Simulation summary

At the r²SCAN level, a neutral yttrium monovacancy (V<sub>Y</sub>) in yttrium scandium oxide (Y<sub>7</sub>ScO<sub>12</sub>) [C2/c] (Wyckoff position 4e at (0, 0.22, 0.25), Y-rich limit) shows a defect formation enthalpy ΔH<sub>f</sub> of 13.73 eV.

According to r2SCAN+rVV10, a neutral niobium monovacancy (V<sub>Nb</sub>) in cesium lithium niobium sulfide (Cs<sub>2</sub>LiNbS<sub>4</sub>) [P-1] (niobium chemical potential at its upper limit) (remark: ends as S on Nb's site beside a vacancy of S) has a defect formation enthalpy ΔH<sub>f</sub> of 6.03 eV.

At the r²SCAN level, a neutral tantalum monovacancy (V<sub>Ta</sub>) in lutetium tantalum oxide (LuTa<sub>7</sub>O<sub>19</sub>) [P-6c2] (12l Wyckoff site, x = 0.03, y = 0.33, z = 0.16, tantalum-rich) shows a defect formation enthalpy ΔH<sub>f</sub> of 14.99 eV.

At the r²SCAN level, a neutral copper monovacancy (V<sub>Cu</sub>) in lanthanum copper oxide (La<sub>2</sub>Cu<sub>2</sub>O<sub>5</sub>) [Pbam] (copper chemical potential at its upper limit) shows a defect formation enthalpy ΔH<sub>f</sub> of 1.72 eV.

According to r²SCAN, a neutral F vacancy in LiBiF4 [I41/a] (F-rich) has a defect formation enthalpy ΔH<sub>f</sub> of 5.20 eV.

According to r²SCAN, a neutral chromium monovacancy (V<sub>Cr</sub>) in La-Cr-Al compound LaCr<sub>2</sub>Al<sub>20</sub> [Fd-3m] (chromium chemical potential at its upper limit) has a defect formation enthalpy ΔH<sub>f</sub> of 1.30 eV.

According to r²SCAN, a neutral silicon monovacancy (V<sub>Si</sub>) in Zr<sub>3</sub>SiC [Cmcm] (silicon chemical potential at its upper limit) has a defect formation enthalpy ΔH<sub>f</sub> of 3.38 eV.

According to r²SCAN, a neutral palladium monovacancy (V<sub>Pd</sub>) in nickel palladium silicide (NiPd<sub>3</sub>Si<sub>4</sub>) [P2<sub>1</sub>/m] (Wyckoff position 2e at (0.01, 0.25, 0.66), Pd-rich limit) has a defect formation enthalpy ΔH<sub>f</sub> of 1.94 eV.

At the r2SCAN+rVV10 level, a neutral arsenic monovacancy (V<sub>As</sub>) in barium platinum arsenide (BaPtAs) [P2<sub>1</sub>3] (arsenic chemical potential at its upper limit) shows a defect formation enthalpy ΔH<sub>f</sub> of 3.27 eV.

According to r²SCAN, a neutral germanium monovacancy (V<sub>Ge</sub>) in Ni<sub>2</sub>GeSi [P2<sub>1</sub>/m] (germanium chemical potential at its upper limit) has a defect formation enthalpy ΔH<sub>f</sub> of 1.35 eV.

According to r2SCAN+rVV10, a neutral Te vacancy in MgCdTe2 [R3m] (site 3a at 0 0 0.88, Te-rich) has a defect formation enthalpy ΔH<sub>f</sub> of 2.99 eV.

At the r²SCAN level, a neutral yttrium monovacancy (V<sub>Y</sub>) in yttrium bismuth oxide (YBiO<sub>4</sub>) [C2/c] (yttrium chemical potential at its upper limit) shows a defect formation enthalpy ΔH<sub>f</sub> of 14.18 eV.

At the r²SCAN level, a neutral copper monovacancy (V<sub>Cu</sub>) in tetragonal spinel Cu<sub>2</sub>GeO<sub>4</sub> (copper chemical potential at its upper limit) shows a defect formation enthalpy ΔH<sub>f</sub> of 3.19 eV.

According to r2SCAN+rVV10, a neutral scandium monovacancy (V<sub>Sc</sub>) in ScSb<sub>3</sub>Te<sub>6</sub> [R-3m] (scandium chemical potential at its upper limit) has a defect formation enthalpy ΔH<sub>f</sub> of 4.57 eV.

According to r²SCAN, a neutral Ru vacancy in Ru2Al3 [I4/mmm] (Ru-rich) has a defect formation enthalpy ΔH<sub>f</sub> of 2.62 eV.

At the r²SCAN level, a neutral nitrogen monovacancy (V<sub>N</sub>) in Ba<sub>3</sub>Si<sub>6</sub>O<sub>9</sub>N<sub>4</sub> [P3] (3d site (0.43, 0.29, 0.63), under N-rich conditions) shows a defect formation enthalpy ΔH<sub>f</sub> of 5.71 eV.

According to r²SCAN, a neutral oxygen monovacancy (V<sub>O</sub>) in YBO<sub>3</sub> [Cmcm] (4c site (0, 0.88, 0.25), under O-rich conditions) has a defect formation enthalpy ΔH<sub>f</sub> of 6.27 eV.

According to r²SCAN, a neutral strontium monovacancy (V<sub>Sr</sub>) in strontium aluminum silicide (SrAl<sub>2</sub>Si<sub>2</sub>) [P-3m1] (strontium chemical potential at its upper limit) has a defect formation enthalpy ΔH<sub>f</sub> of 3.59 eV.

According to r²SCAN, a neutral Ta vacancy in Sr2InTaO6 [C2/m] (Ta-rich) has a defect formation enthalpy ΔH<sub>f</sub> of 17.09 eV.

According to r²SCAN, a neutral tin monovacancy (V<sub>Sn</sub>) in shandite-type Sn<sub>2</sub>Ni<sub>3</sub>S<sub>2</sub> (lattice site 3a (0 0 0), μ_Sn at the Sn-rich limit) has a defect formation enthalpy ΔH<sub>f</sub> of 1.07 eV.

According to r²SCAN, a neutral titanium monovacancy (V<sub>Ti</sub>) in titanium oxide (Ti<sub>6</sub>O) [P-31c] (titanium chemical potential at its upper limit) has a defect formation enthalpy ΔH<sub>f</sub> of 2.88 eV.

According to r²SCAN, a neutral cobalt monovacancy (V<sub>Co</sub>) in cubic Laves phase Co<sub>2</sub>Ta (cobalt chemical potential at its upper limit) has a defect formation enthalpy ΔH<sub>f</sub> of 2.28 eV.

At the r2SCAN+rVV10 level, a neutral bismuth monovacancy (V<sub>Bi</sub>) in Ni-Bi compound NiBi<sub>3</sub> [Pnma] (4c site (0.38, 0.25, 0.08), under Bi-rich conditions) shows a defect formation enthalpy ΔH<sub>f</sub> of 0.29 eV.

According to r²SCAN, a neutral sulfur monovacancy (V<sub>S</sub>) in iron tantalum sulfide (FeTa<sub>3</sub>S<sub>6</sub>) [P6<sub>3</sub>22] (sulfur chemical potential at its upper limit) has a defect formation enthalpy ΔH<sub>f</sub> of 3.73 eV.

At the r²SCAN level, a neutral chromium monovacancy (V<sub>Cr</sub>) in Cr<sub>2</sub>Sc<sub>2</sub>Ba<sub>3</sub>As<sub>2</sub>O<sub>5</sub> [I4/mmm] (chromium chemical potential at its upper limit) shows a defect formation enthalpy ΔH<sub>f</sub> of 1.23 eV.

According to r²SCAN, a neutral Sn vacancy in Co2MnSn [Fm-3m] (Sn-rich) (remark: ends as Co on Sn's site beside a vacancy of Co) has a defect formation enthalpy ΔH<sub>f</sub> of 1.30 eV.

At the r²SCAN level, a neutral nitrogen monovacancy (V<sub>N</sub>) in Al<sub>2</sub>MgSiN<sub>4</sub> [I-42m] (nitrogen chemical potential at its upper limit) shows a defect formation enthalpy ΔH<sub>f</sub> of 5.99 eV.

According to r²SCAN, a neutral oxygen monovacancy (V<sub>O</sub>) in alpha-quartz SiO<sub>2</sub> [P3<sub>2</sub>21] (oxygen chemical potential at its upper limit) has a defect formation enthalpy ΔH<sub>f</sub> of 5.60 eV.

According to r²SCAN, a neutral oxygen monovacancy (V<sub>O</sub>) in bismuth magnesium oxide (Bi<sub>2</sub>Mg<sub>4</sub>O<sub>9</sub>) [P-3c1] (12g position, fractional coordinates 0.03, 0.37, 0.92, O-rich chemical potential) has a defect formation enthalpy ΔH<sub>f</sub> of 1.95 eV.

At the r2SCAN+rVV10 level, a neutral antimony monovacancy (V<sub>Sb</sub>) in strontium zinc antimonide (SrZn<sub>2</sub>Sb<sub>2</sub>) [P-3m1] (antimony chemical potential at its upper limit) (remark: ends as Zn on Sb's site beside a vacancy of Zn) shows a defect formation enthalpy ΔH<sub>f</sub> of 2.72 eV.

According to r²SCAN, a neutral fluorine monovacancy (V<sub>F</sub>) in CaPF<sub>7</sub> [P-1] (Wyckoff position 2i (0.43, 0.57, 0.31), F-rich limit) has a defect formation enthalpy ΔH<sub>f</sub> of 5.16 eV.

At the r²SCAN level, a neutral silicon monovacancy (V<sub>Si</sub>) in zirconium silicide (Zr<sub>3</sub>Si) [P4<sub>2</sub>/n] (silicon chemical potential at its upper limit) shows a defect formation enthalpy ΔH<sub>f</sub> of 3.98 eV.